Simulation summary

Task: estimate the GGA-PBEsol result for a neutral tantalum vacancy defect (Vac_Ta) in cubic TaCo4Ag [F-43m] (24-atom cell).
Answer: D(E) averaged from about 0.4 eV below to about 0.4 eV above EF 1.311 states/eV per atom, near-EF spin polarization -56.31 %, net spin magnetization integrated over the cell 18.5 μB and highest spin magnetic moment among all atomic sites 1.329 μB

Q: What does r²SCAN+SOC give for tetragonal Pt9Sn2Sb [P4/mmm]?
A: The D(E) averaged from about 0.4 eV below to about 0.4 eV above EF is 0.411 states/eV per atom.

Task: estimate the vdW-DF2 result for HfVMn4 [F-43m].
Answer: D(E) averaged from about 0.4 eV below to about 0.4 eV above EF 1.444 states/eV per atom, near-EF spin polarization 5.63 % and highest spin magnetic moment among all atomic sites 0.501 μB

Q: What does HSE give for monoclinic Ta2W3C5 [Cm]?
A: The D(E) averaged from about 0.4 eV below to about 0.4 eV above EF is 0.401 states/eV per atom.

Q: What does GGA-PBEsol give for tungsten substituting for indium (W_In) in rock-salt indium phosphide [Fm-3m] (1 in 16)?
A: The D(E) averaged from about 0.4 eV below to about 0.4 eV above EF is 0.402 states/eV per atom.

Task: estimate the r²SCAN+SOC result for Mg2La3Au3Sn [Amm2].
Answer: D(E) averaged from about 0.4 eV below to about 0.4 eV above EF 0.590 states/eV per atom

Q: What does DFT-LDA give for cubic SrYPb6 [Fm-3m]?
A: The D(E) averaged from about 0.4 eV below to about 0.4 eV above EF is 0.479 states/eV per atom.

Task: estimate the r²SCAN+SOC result for a neutral titanium-on-molybdenum antisite defect (Ti_Mo) in trigonal Ti5MoC4Si2 [P3m1] (48-atom cell).
Answer: D(E) averaged from about 0.4 eV below to about 0.4 eV above EF 0.313 states/eV per atom